First-principles data

LiInF4 (Pbcn), (010) surface, against: InP by band alignment (HSE06, as a correction to r2SCAN) → E_CBM − E_CBM(InP) at the HSE06 level 0.23 eV, HSE06 valence band offset (hole barrier) from InP 5.05 eV, lowest carrier injection barrier from InP calculated with the HSE06 hybrid functional 0.23 eV
rhombohedral Al1 O3 Sc1 (R3c), (11-20) surface plane, against: InP by band alignment (HSE06, as a correction to r2SCAN) → E_CBM − E_CBM(InP) at the HSE06 level 2.83 eV, HSE06 valence band offset (hole barrier) from InP 2.47 eV, lowest carrier injection barrier from InP calculated with the HSE06 hybrid functional 2.47 eV
tetragonal Al1 Ca1 O4 Y1 (I4mm), (100) surface plane, against: InP by band alignment (HSE06, as a correction to r2SCAN) → E_CBM − E_CBM(InP) at the HSE06 level 3.64 eV, HSE06 valence band offset (hole barrier) from InP 0.15 eV, lowest carrier injection barrier from InP calculated with the HSE06 hybrid functional 0.15 eV